DFT results

## rhombohedral Ba1 I6 Pb2 (R-3m, No. 166)
r2SCAN+D3(BJ) results
computed widest gap near the Fermi level: 2.588 eV
computed gap between filled and empty levels: 2.588 eV

## hexagonal Sn1 Ti2 (P6_3/mmc, No. 194), Hf substituting for Ti (14-fold site), 1 of 24 replaced
vdW-DF-C09 results
density of states within about 0.4 eV of the Fermi level: 0.911 states/eV per atom

## CaMg4Au2 (P42/mnm), Sr substituting for Ca, 1 in 4
GGA-PBEsol results
density of states within about 0.4 eV of the Fermi level: 0.413 states/eV per atom

## Zn5Cd3S8 (Cm)
GGA-PBEsol results
mean electron effective mass: 0.15 m_e

## tetragonal Au1 Cu2 Ge1 Te4 (I-42m, No. 121), neutral native Ge interstitial, 32-atom host supercell
GGA-PBEsol results
density of states within about 0.4 eV of the Fermi level: 0.291 states/eV per atom

## orthorhombic Ge1 O2 (Pna2_1, No. 33)
GGA-PBEsol results
formation energy: -1.65 eV/atom
experiment: Ge1 O2 (phase not stated): formation enthalpy = -536.8 kJ/mol (298 K)

## Re2S3Se (P-1)
TASK results
computed smallest direct gap: 1.284 eV

## trigonal C1 N7 V2 W6 (P3m1, No. 156), P substituting for N (site 7 of 7), x_P = 4.76%
r2SCAN-L results
density of states within about 0.4 eV of the Fermi level: 0.452 states/eV per atom

## Ni6 Sc2 Si1, (0001) film, slab thickness of about 11 Å, indexed in the ordered cell, Ni atoms nearest the surface replaced with Pt
rev-vdW-DF2 results
density of states within about 0.2 eV of the Fermi level: 0.460 states/eV per atom

## monoclinic As1 Na1 S2 (Cc, No. 9), P substituting for S (4-fold site), 1 of 16 replaced
MGGAC results
net spin moment of the cell: 1.018 μB
largest spin moment on one atom: 0.292 μB

## monoclinic Co1 Cu1 O4 Pd2 (P2/m, No. 10)
LDA (VWN) results
density of states within about 0.4 eV of the Fermi level: 0.661 states/eV per atom
spin polarisation near the Fermi level: -10.98 %
largest spin moment on one atom: 0.406 μB

## monoclinic O8 Si1 Sn3 (P2/m, No. 10)
MACE-MPA-0+D3(BJ) (machine-learned potential) results
formation energy: -2.09 eV/atom

## rhombohedral S6 Se2 Sn3 Ti1 (R-3m, No. 166), Te substituting for Se, 1 of 4 replaced
PBE0 results
computed widest gap near the Fermi level: 1.422 eV
computed gap between filled and empty levels: 1.422 eV

## rhombohedral Ir1 Li1 O6 Pb2 (R3, No. 146), Ga substituting for Pb (site 2 of 2), 1 of 8 replaced
PET-OMAD-S (machine-learned potential) results
substitution energy: -1.03 eV

## monoclinic Al1 In4 P4 Sb1 (Cm, No. 8), neutral In monovacancy (site 1 of 4), 30-atom cell, chemical potentials of the pure elements
DFT-LDA results
remark: doubtful: it includes the strain energy of another functional's geometry
formation energy: 4.18 eV

## rhombohedral S2 Ta1 (R-3m, No. 166)
TM results
density of states within about 0.4 eV of the Fermi level: 0.448 states/eV per atom

## CrO2 (Pnma), S substituting for O (site 2 of 2), 12.5% S
M06-SX results
remark: doubtful: the k-mesh, or the interpolation on it, may be too coarse
net spin moment of the cell: 8.857 μB

## In4AlP5 (I-4m2)
r2SCAN+D4 results
remark: doubtful: it includes the strain energy of another functional's geometry
formation energy: -0.42 eV/atom

## trigonal Cs2 F6 Mo1 (P-3m1, No. 164)
HSE results
largest spin moment on one atom: 1.280 μB

## CuPt3Co4O8 (R-3m)
r²SCAN results
density: 10.36 g/cm³
mean distance to the nearest neighbour: 1.916 Å
lattice constant a: 5.624 Å
lattice constant c: 17.78 Å
mean distance from Pt to its 2 nearest neighbours: 1.995 Å
mean distance from Cu to its 2 nearest neighbours: 1.959 Å

## tetragonal Co4 Cu1 Ti5 (P4/mmm, No. 123)
r²SCAN results
net magnetic moment: 0.27 μB/atom

## orthorhombic Ga2 Y1 Zn4 (Cmmm, No. 65)
GGA-PBEsol results
density of states within about 0.2 eV of the Fermi level: 0.285 states/eV per atom

## MgHgZnTe3 (Cm), (010) surface, 6.7 Å film
GGA-PBEsol results
computed smallest direct gap: 1.602 eV

## monoclinic Fe2 Pd8 Sb1(100) slab (C2/m, No. 12), film 6.7 angstroms in thickness
r²SCAN results
surface energy: 1.87 J/m2